formula, space group, case, method, N(E) within ~0.2 eV of E_F [states/eV per atom]
NiAu2Zn2, -, "(001) film, about 11 Å thick (on the ordered crystal's own axes), with Cu for the outermost Zn", MS-B86bl, 0.413
Sc3Ir2Zn (101), P4/mmm, t_film = 12.1 Å, HSE12, 0.352
Zr2MoRh (110), Fm-3m, t_film = 9.2 Å, HSE06, 0.658
La2NiAl4Ge2 (101), I4/mmm, t_film = 16.6 Å, HSE06, 0.305